Task: estimate the TASK result for interstitial H in the GeO2/Ge(001) interface region (4.2 Å from interface 1 into the Ge, q = +1: bonded to 2 Ge, q = -1: bonded to 1 Ge) (remark: one site in one model; a metastable level in HSE06; its rebonding leaves an atom further out short of a bond; the same calculation in HSE06 missed its lab check).
Answer: energy of the 0/-1 charge transition level above the valence-band maximum of germanium 0.35 eV